DFT results

According to r²SCAN, barium copper phosphide (BaCu4P2) (space group #65) has a near-Fermi-level density of states (DOS, window half-width ≈ 0.2 eV) of 0.353 states/eV per atom.
At the WC level, WC-type MoP (shear strain of +2.25% between the [11-20] and [1-100] directions) shows a near-Fermi-level density of states (DOS, window half-width ≈ 0.2 eV) of 0.409 states/eV per atom and a mean Fermi velocity ⟨v_F⟩ of 5.978 10⁵ m/s.
At the LDA level, lead oxide (PbO2) (space group #141) (biaxial ε_∥ = +1.5%, (100) plane) shows a near-Fermi-level density of states (DOS, window half-width ≈ 0.2 eV) of 0.459 states/eV per atom, a strain energy of 4.400 meV per atom and a direction-averaged in-plane stress σ_ip (positive for tension) of 2.972 GPa.
According to GGA-PBEsol, LaCo3Pd2 (space group Cmmm) has a near-Fermi-level density of states (DOS, window half-width ≈ 0.2 eV) of 1.001 states/eV per atom, an electron spin polarization in an energy window around E_F of -64.59 % and a largest local spin magnetic moment μ_spin of 1.581 μ_B.
According to HSE, Nb has a near-Fermi-level density of states (DOS, window half-width ≈ 0.2 eV) of 1.200 states/eV per atom and a mean Fermi velocity ⟨v_F⟩ of 7.000 10⁵ m/s.
According to revTPSS, intermetallic Cr2Mn3Al (space group #123) (biaxial ε_∥ = +3%, (001) plane) has a near-Fermi-level density of states (DOS, window half-width ≈ 0.2 eV) of 0.651 states/eV per atom, a strain energy of 30.02 meV per atom and a direction-averaged in-plane stress σ_ip (positive for tension) of 14.44 GPa.
At the LDA+SOC level, molybdenum titanium telluride (Mo2TiTe6) (space group #148) shows a near-Fermi-level density of states (DOS, window half-width ≈ 0.2 eV) of 0.553 states/eV per atom.
At the HSEsol level, Ca3GaO (space group Pm-3m) (+1.6% biaxial strain in the (001) plane) shows a near-Fermi-level density of states (DOS, window half-width ≈ 0.2 eV) of 0.512 states/eV per atom.